Calculated properties

When L12 Zn3Nb (space group Pm-3m) is calculated with WC, the electronic density of states near the Fermi level (within about 0.2 eV) is 0.343 states/eV per atom, the Fermi velocity averaged over the Fermi surface is 5.546 10⁵ m/s, the isotropic shear modulus μ (Hill approximation) is 80.63 GPa, the Young's modulus (Voigt–Reuss–Hill average) is 202.8 GPa, the elastic stiffness constant C11 is 218.0 GPa and the elastic stiffness constant C12 is 100.1 GPa.